Computed values

formula & symmetry & theory & result \\
\hline
CuMgScSe$_3$ & Cmcm & r²SCAN & electron effective mass along a 0.42 m_e; electron effective mass along b 2.6 m_e; c-axis electron effective mass 2.8 m_e \\
K3La2ErSe6 & C2/m & r2SCAN+rVV10 & electron effective mass along b 0.59 m_e; effective mass m$_n$* for electrons 5° away from the a axis 0.60 m_e; conduction-band effective mass at 5° from the normal to the (001) plane 0.71 m_e \\
C$_{15}$H$_{16}$INO$_3$ & P2$_1$ & r2SCAN+rVV10 & electron effective mass along b 4.4 m_e; electron mass 3° off the [101] direction 8.5 m_e \\
Rb$_4$Mg$_2$PbSn & Amm2 & r²SCAN & electron effective mass along a 0.11 m_e; electron effective mass along b 0.15 m_e; c-axis electron effective mass 0.19 m_e \\
Fe$_4$As$_5$O$_{13}$ & P$\bar{1}$ & r2SCAN+U & electron mass 3° off the [110] direction 31 m_e \\
FeSc7Br12 & R-3 & r2SCAN+rVV10 & in-plane (ab) electron effective mass 26 m_e; c-axis electron effective mass 4.1 m_e \\
Tl3NdBi2S6 & C2/m & r2SCAN+rVV10 & electron mass 7° off the [10$\bar{1}$] direction 0.16 m_e; electron effective mass along b 0.35 m_e; electron mass 12° off the [101] direction 0.37 m_e \\
SrBiCr2O6 & P1 & r2SCAN+U & electron mass 5° off the [110] direction 2.0 m_e; electron mass 22° off the [1$\bar{1}$0] direction 8.5 m_e; conduction-band effective mass at 22° from the normal to the (001) plane 19 m_e \\
Y(OH)Se & P21/m & r²SCAN & electron effective mass along b 0.90 m_e; conduction-band effective mass normal to the (001) plane 1.2 m_e; electron effective mass along a 1.4 m_e \\
C3H7NS & P212121 & r2SCAN+rVV10 & electron effective mass along a 0.98 m_e; electron effective mass along b 3.9 m_e; c-axis electron effective mass 9.4 m_e \\
La$_3$Zn$_2$Sb$_3$O$_{14}$ & R$\bar{3}$m & r²SCAN & in-plane (ab) electron effective mass 0.38 m_e; c-axis electron effective mass 0.42 m_e \\
Ca$_3$TeS$_2$ & P$\bar{3}$m1 & r2SCAN+rVV10 & in-plane (ab) electron effective mass 0.40 m_e; c-axis electron effective mass 0.43 m_e \\
Na$_2$Cu$_2$NpTe$_4$ & P$\bar{1}$ & r2SCAN+rVV10 & m$_e$* at 4° from b 2.2 m_e; conduction-band effective mass at 23° from the normal to the (001) plane 6.3 m_e; effective mass m$_n$* for electrons 25° away from the a axis 17 m_e \\
LiAcIrO$_5$ & C2/c & r²SCAN & electron effective mass m$_e$* at 6° from c 0.99 m_e; CB effective mass m$_e$* at 6° from the a* direction 4.2 m_e; electron effective mass along b 13 m_e \\
CuPt$_2$S$_4$ & P2/m & r²SCAN & effective mass m$_n$* for electrons 2° away from the a axis 0.26 m_e; conduction-band effective mass at 2° from the normal to the (001) plane 0.29 m_e; electron effective mass along b 0.50 m_e \\
Tl$_3$Pr$_2$TbS$_6$ & C2/m & r2SCAN+rVV10 & electron effective mass along a 0.65 m_e; electron effective mass along b 0.76 m_e; conduction-band effective mass normal to the (001) plane 5.8 m_e \\
Eu4OI6 & P63mc & r2SCAN+rVV10 & in-plane (ab) electron effective mass 1.6 m_e; c-axis electron effective mass 1.1 m_e \\
C$_{11}$H$_{16}$Cl$_4$ & P2$_1$ & r2SCAN+rVV10 & electron effective mass along b 2.2 m_e; electron mass 10° off the [10$\bar{1}$] direction 7.6 m_e \\
CsNO$_2$ & P3$_1$21 & r²SCAN & in-plane (ab) electron effective mass 6.0 m_e; c-axis electron effective mass 12 m_e \\
CuInGeSe$_4$ & I$\bar{4}$ & r2SCAN+rVV10 & in-plane (ab) electron effective mass 0.14 m_e; c-axis electron effective mass 0.27 m_e \\
Hg$_2$RuBr$_8$ & P$\bar{1}$ & r2SCAN+rVV10 & electron effective mass m$_e$* at 2° from c 2.1 m_e; effective mass m$_n$* for electrons 2° away from the a axis 3.2 m_e \\
Zn3AsBr3 & Pm & r2SCAN+rVV10 & electron effective mass along b 0.21 m_e; electron mass 16° off the [101] direction 0.23 m_e; electron mass 18° off the [10$\bar{1}$] direction 0.24 m_e \\
Hg$_2$PaBr$_4$ & C2/m & r2SCAN+rVV10 & electron effective mass along b 9.0 m_e; conduction-band effective mass at 22° from the normal to the (001) plane 44 m_e \\
Cu$_3$GaAl$_2$Se$_6$ & C2 & r²SCAN & electron effective mass along b 0.15 m_e; electron effective mass along a 0.15 m_e; conduction-band effective mass normal to the (001) plane 0.16 m_e \\
C$_{16}$H$_{16}$N$_6$O$_{12}$ & P$\bar{1}$ & r2SCAN+rVV10 & electron mass 5° off the [110] direction 1.9 m_e; electron mass 16° off the [1$\bar{1}$0] direction 4.5 m_e; conduction-band effective mass at 7° from the normal to the (001) plane 14 m_e \\
Cs$_2$PtI$_4$ & I4/mmm & r2SCAN+rVV10 & in-plane (ab) electron effective mass 0.47 m_e \\
SrZrSiO$_5$ & C2/c & r²SCAN & electron effective mass m$_e$* at 3° from c 0.81 m_e; CB effective mass m$_e$* at 3° from the a* direction 2.1 m_e; electron effective mass along b 2.2 m_e \\
beta-V$_2$O$_5$ & - & r2SCAN+rVV10 & electron effective mass along b 0.55 m_e; electron effective mass along a 1.4 m_e \\
Rb$_2$FeIF$_6$ & I4/mmm & r2SCAN+U & in-plane (ab) electron effective mass 29 m_e; c-axis electron effective mass 1.7 m_e \\
FeH$_{10}$C$_8$O$_{12}$ & P$\bar{1}$ & r2SCAN+U+rVV10 & electron effective mass along a 1.1 m_e; electron effective mass m* along a direction tilted 2° from the reciprocal axis b* 25 m_e \\
Na2BaPuBr8 & P2/m & r2SCAN+rVV10 & CB effective mass m$_e$* at 13° from the a* direction 8.5 m_e \\
C6H9F6NdO9 & P-1 & r2SCAN+rVV10 & effective mass m$_n$* for electrons 10° away from the a axis 2.0 m_e; electron effective mass m$_e$* at 9° from c 2.4 m_e; electron effective mass m* along a direction tilted 10° from the reciprocal axis b* 14 m_e \\